DFT results

Cd2Ge2AsP3 [C2, No. 5], B incorporated on the Ge sublattice (B_Ge) by the study of a defect (r2SCAN, against HSE06's band edges) => mid-gap defect formation energy in the most favourable chemical-potential limit 1.33 eV
Y3ThO6 [P21/m, No. 11] by DFT-r2SCAN => B0 159 GPa
Na2AgSb [Cmcm] by DFT-HSE06 => theoretical smallest direct band-gap energy Eg,dir 1.15 eV
Li3BN2 [P42/mnm, No. 136] by r2SCAN+rVV10 (remark: or more) => maximum eigenvalue of the hole effective-mass tensor 50 mₑ
Zr4Co2N [Fd-3m], (100) surface, slab: large by RPBE => DFT (RPBE) adsorption energy for O* -2.67 eV
Ni5GeAs [P63cm, No. 185], slab: large by DFT-r2SCAN => E_ads(H) from r2SCAN -0.84 eV, E_ads(N) from r2SCAN -0.64 eV, E_ads(H) − E_ads(N) (r2SCAN) -0.205 eV
ZrZn3 [P63/mmc, No. 194] by DFT (LDA) => mass density 7.88 g/cm^3, E_hull (compound itself excluded from the hull) -21 meV per atom, density of states at the Fermi energy 0.39 per eV per atom
Mn3WO6 [R-3], (01-12) surface, on: anion by r2SCAN+U => ΔE_H* (anion site) -0.28 eV
alpha-ThSi2-type LaSi2 by DFT-PBEsol => mean atomic volume 21.0 Å³ per atom
La4Pt3Te [Cmcm, No. 63], (010) surface plane by r2SCAN+rVV10 => WF 3.47 eV
Hg2NpO4 [C2/c] by r2SCAN+rVV10 => mean atomic volume 18.6 Å³ per atom
Au4Sn [C2/m, No. 12] by r2SCAN+rVV10 => B0 131 GPa
UMn [Fd-3m, No. 227] by DFT-r2SCAN => mean atomic volume 16.7 Å³ per atom
Cu16Fe7InSn8Se32 [I-42m] by DFT-r2SCAN (remark: the magnetic order is undecided) => largest local moment 3.27 Bohr magnetons, magnetic polarization J 0.03 T, Fermi-level spin polarization magnitude 1 %, min(E_non-FM) − EFM -12 meV per magnetic atom
KCuZnTe2 [I-4m2, No. 119], (103) surface plane by r2SCAN+rVV10 (remark: may be polar) => specific surface energy 0.33 J m⁻²
ErFeIr [Imma, No. 74], (001) surface plane by DFT-r2SCAN => specific surface energy 1.98 J m⁻²